Simulation summary

r2SCAN on HSE06 geometries gives interstitial F next to interstitial F in bixbyite In2O3 (space group Ia-3) (charge -1, spin 1/2, about C1 symmetry, nucleus: In with 6 O at 2.07 to 2.21 Å, 2.13 Å from the atom with the most spin) (remark: the isotropic part lacks core polarization) an isotropic hyperfine coupling constant a_iso for ¹¹⁵In of -97.6 MHz and an axial hyperfine parameter b for indium-115 (with A∥ = a + 2b) of -2.42 MHz.
r2SCAN on HSE06 geometries predicts that a silicon–vacancy defect pair (Si_Ga–V_In) in InGaZnO4 (space group No. 10) (Ga and Zn ordered in rows, charge -1, spin 1/2, on the In site with 6 O at a mean 2.19 Å, about C1 symmetry, nucleus: In with 6 O at 2.13 to 2.23 Å, 5.1 Å from the atom with the most spin) (remark: the isotropic part lacks core polarization) has an isotropic hyperfine coupling constant a_iso for ¹¹⁵In of -9.22 MHz and an axial hyperfine parameter b for indium-115 (with A∥ = a + 2b) of 0.24 MHz.
HSE06 predicts that an indium–tin defect pair (In_Si–Sn_Si) in diamond cubic Si (charge 0, spin 1/2, about C3v symmetry, nucleus: In with 3 Si at 2.51 Å and 1 Sn at 2.80 Å, part of the defect, 2.8 Å from the atom with the most spin) (remark: the isotropic part lacks core polarization) has an isotropic hyperfine coupling constant a_iso for ¹¹⁵In of -65.6 MHz and an axial hyperfine parameter b for indium-115 (with A∥ = a + 2b) of 82.1 MHz.
r2SCAN on HSE06 geometries gives a vacancy–vacancy defect pair (V_In–V_P) in zinc blende InP (space group No. 216) (charge +1, spin 1/2, about Cs symmetry, nucleus: In with 4 P at 2.54 to 2.57 Å, 2.56 Å from the atom with the most spin) (remark: the isotropic part lacks core polarization; in a test radical the isotropic part was over 25% off the all-electron value) an isotropic hyperfine coupling constant a_iso for ¹¹⁵In of -87.8 MHz and an axial hyperfine parameter b for indium-115 (with A∥ = a + 2b) of -1.98 MHz.
DD-PBE0 on HSE06 geometries gives an indium–vacancy defect pair (In_Hf–V_O) in m-HfO2 (charge +2, spin 1/2, on the O site with 3 Hf at a mean 2.08 Å, about C1 symmetry, nucleus: In with 6 O at 2.09 to 2.22 Å, part of the defect, 2.2 Å from the atom with the most spin) (remark: the isotropic part lacks core polarization) an isotropic hyperfine coupling constant a_iso for ¹¹⁵In of -124 MHz and an axial hyperfine parameter b for indium-115 (with A∥ = a + 2b) of 2.27 MHz.